{"formula": "migration of the O atom deeper into tetragonal MoSi2 at its Si-terminated (112) surface", "case": "1.2 O atoms/nm², from the lowest-energy site within 2.15 Å below the surface to the lowest-energy site at a depth of 2.15–4.3 Å", "xc": "BEEF-vdW on rescaled rev-vdW-DF2 geometries", "remark": "not checked against measurements", "E_a (overall, without ZPE) [eV]": 1.27}
{"formula": "Mo(110) with 0.9 Cl per nm² on its terrace", "case": "etch step *MoCl2 + *Cl → MoCl3(g) (the Mo is an adatom, and takes Cl from the terrace), 1.12 nm² cell", "xc": "rev-vdW-DF2//r²SCAN+rVV10", "remark": "not checked against measurements; other bonds change too; the open-shell product is less sure", "E_a,overall (largest rise from any state to a later one, incl. desorption) [eV]": 5.96}